## crystalline V3Ir on amorphous ZrO2 with 2 O/nm² between them
r2SCAN with HSE06 band edges results
remark: a learned potential made the glass; doubtful
p-SBH: 3.909 eV

## a-Be$_{2}$Tm$_{2}$O$_{5}$ on top of GaN
r2SCAN with hybrid band edges results
remark: a learned potential made the glass; 4f levels left out
valence band offset (VBO, hole barrier): 1.208 eV

## a-La$_{2}$Sr$_{2}$O$_{5}$ on top of 4H-SiC
r2SCAN with hybrid band edges results
remark: a learned potential made the glass
valence band offset (VBO, hole barrier): 1.511 eV

## crystalline NbTiN$_{2}$ on an a-Al$_{2}$O$_{3}$ substrate, interfacial oxygen 4.5 nm⁻²
r2SCAN with HSE06 band edges results
remark: a learned potential made the glass; doubtful
p-SBH: 3.069 eV

## largely disordered Ti$_{3}$Be on an a-HfO$_{2}$ substrate
r2SCAN with HSE06 band edges results
remark: a learned potential made the glass; doubtful
p-SBH: 4.241 eV

## a-Si$_{0.8}$Be$_{0.2}$O$_{1.8}$ on top of GaN
r2SCAN with hybrid band edges results
remark: a learned potential made the glass
valence band offset (VBO, hole barrier): 1.857 eV

## largely disordered AlY on an a-ZrO$_{2}$ substrate
r2SCAN with HSE06 band edges results
remark: a learned potential made the glass; doubtful
p-SBH: 4.297 eV

## AgZn on an a-Al$_{2}$O$_{3}$ substrate
r2SCAN with HSE06 band edges results
remark: a learned potential made the glass; doubtful
p-SBH: 4.436 eV